Computed values

Compound, Space group, Case, Theory, Remark, Result, experiment
Y3InRh4O12, Pm, -, r2SCAN, -, density 7.23 g/cm³; energy above competing phases 16 meV/atom; cohesive energy 5.67 eV/atom, -
Ba6Ga2O3N4, P-1, -, r2SCAN, -, energy of formation -1.42 eV/atom, -
Cu2PtSc3O6, P-3m1, -, r2SCAN, -, bulk modulus 157 GPa, -
Chevrel-phase LaMo6S8, -, -, r2SCAN, -, bulk modulus 89 GPa, -
MgGa2GeN4, Cmc21, -, r2SCAN, -, electronic permittivity by r2SCAN 5.09, -
LaSeS (221), Pnma, -, r2SCAN, -, surface energy 0.58 J/m2, -
La2GeS, I41/amd, -, r2SCAN, -, density 5.58 g/cm³; energy above competing phases -12 meV/atom; states at Fermi level 0.19 per eV per atom, -
CrZrV2O6, Ibca, -, r2SCAN, -, density 5.13 g/cm³; energy above competing phases 108 meV/atom; cohesive energy 6.30 eV/atom, -
Cu3In9Se14, P1, temperature: 300, r2SCAN, -, lattice thermal conductivity in its best direction at 300 K by the Boltzmann equation in r2SCAN 0.79 W/(m K); mean lattice thermal conductivity with one isotope of each element at 300 K by the Boltzmann equation in r2SCAN 0.76 W/(m K); share of the heat-carrying phonons' scattering that is by four-phonon collisions at 300 K by the Boltzmann equation in r2SCAN 24.0 %; free path beyond which half of the heat is carried at 300 K by the Boltzmann equation in r2SCAN 72.2 nm; lattice thermal conductivity along a at 300 K by the Boltzmann equation in r2SCAN 0.76 W/(m K); lattice thermal conductivity along b at 300 K by the Boltzmann equation in r2SCAN 0.77 W/(m K), -
Al2GeO5, Pnnm, -, G0W0 with spin-orbit coupling, -, calculated band gap 7.18 eV, -
CsRbBi2, P212121, -, r2SCAN, -, volume 49.1 Å³/atom, -
HBO2, P1, -, r2SCAN, -, energy of formation -1.96 eV/atom, HBO2 (phase not stated): formation enthalpy = -794.25 kJ/mol (298.15 K)
Sc2Si2O7, P21/c, -, r2SCAN, -, static permittivity 10.4, -
AuAlGeTe4, I-4, "temperature: 600, bands: hse06, carriers: holes, doping: 19", strained cells' stresses (r²SCAN+rVV10), -, "longitudinal modulus, as AMSET was given it 65 GPa", -
Mn3Co, Immm, -, r2SCAN, the magnetic order is undecided, largest atomic moment 3.49 μB; magnetisation 0.00 T; size of the spin polarisation at Fermi level 0.00 %; lead of parallel spins over the best other order -215 meV per magnetic atom, -
YWB4, Pbam, -, r2SCAN, -, energy of formation -0.64 eV/atom, -
As2Te3, P21/c, -, HSE06, -, calculated band gap 0.96 eV, band gap = 1.0 eV
BaNb2O6, Amm2, -, r2SCAN, -, energy of formation -3.06 eV/atom, -
TiPtGa, P63/mmc, -, r2SCAN, -, density 11.32 g/cm³; cohesive energy 5.29 eV/atom; states at Fermi level 0.452 per eV per atom, -
Mg5ZnGa2 (101), I4/mcm, -, r2SCAN, -, surface energy 0.70 J/m2, -
ScGeTe3, P21/m, -, r²SCAN+D4, -, net moment 0.00 μB/atom, -
wurtzite GaN, -, temperature: 300, Boltzmann equation in r²SCAN, -, "mean lattice thermal conductivity in r2SCAN at 300 K 230.5 W/(m K); lattice thermal conductivity in its worst direction at 300 K by the Boltzmann equation in r2SCAN 229.54 W/(m K); ratio of the best direction's lattice thermal conductivity to the worst's at 300 K by the Boltzmann equation in r2SCAN 1.01; mean width of the phonons, as a share of their frequency, at 300 K by the Boltzmann equation in r2SCAN 0.17 %; share of the lattice thermal conductivity that is tunnelling between modes at 300 K by the Boltzmann equation in r2SCAN 0.02 %", "thermal conductivity = 2.3 W/(cm K), or 230 W/(m K) (bulk)"
NOF, Pnma, -, r²SCAN+rVV10, -, energy of formation -0.51 eV/atom, -
pyrite-type MgO2 (100), -, -, r2SCAN, -, ionization energy 5.93 eV, -
KLiSn2Te3, Pmn21, -, r²SCANh, -, net moment 0.00 μB/atom, -
CsSrAsSe4 (100), Pnma, -, r²SCAN+rVV10, -, surface energy 0.21 J/m2, -
LiHf6N8, Fm-3m, -, r2SCAN, -, density 11.27 g/cm³; energy above competing phases 172 meV/atom; cohesive energy 6.88 eV/atom; states at Fermi level 0.18 per eV per atom, -
PbMo4Re2Se2S6, P-1, element: Pb, "r²SCAN, harmonic", -, "lowest optical phonon at Γ (negative if imaginary) by r2SCAN -16 cm⁻¹; highest phonon at Γ without the LO shift by r2SCAN 441 cm⁻¹; lowest phonon among the waves that double the cell (negative if imaginary) by r2SCAN -15 cm⁻¹; most imaginary phonon (negative, or 0 if there is none) by r2SCAN -16 cm⁻¹; top of the phonon spectrum by r2SCAN 444 cm⁻¹", -
ZnWO4, C2/m, -, r²SCANh, -, "electronic permittivity 4.26; lowest optical vibration at Γ -38 cm⁻¹; highest vibration at Γ, with the longitudinal shift 1047 cm⁻¹", -
KBaYWO6, F-43m, "temperature: 900, bands: hse06, carriers: electrons, doping: 19", "AMSET without the carriers' screening of phonons (r²SCAN's bands fitted to HSE06's, with spin-orbit coupling)", -, mobility of electrons at 900 K by AMSET 3 cm²/(V s); mobility of electrons at 900 K by AMSET along the second-best axis 3 cm²/(V s); share of polar phonons in the pure crystal's scattering of electrons at 900 K 100 %; rate at which polar phonons scatter electrons in the pure crystal at 900 K 760.6 per ps; mobility with 10¹⁹ electrons per cm³ at 900 K by AMSET 3 cm²/(V s); conductivity with 10¹⁹ electrons per cm³ at 900 K by AMSET 4 S/cm, -
K5O, Pmmn, -, "r²SCAN, from the optical spectrum", -, plasma energy of the free electrons 2.69 eV, -
BSb3N, P321, "wavelength: 633, thickness: 10", r2SCAN, -, least plasma energy over polarisations 0.01 eV; ratio of the second-greatest to the greatest of the three principal plasma energies 1; reflectance at 633 nm 67 %; plasmonic quality −ε1/ε2 at 633 nm 0.54; lightness L* 85; redness a* 1, -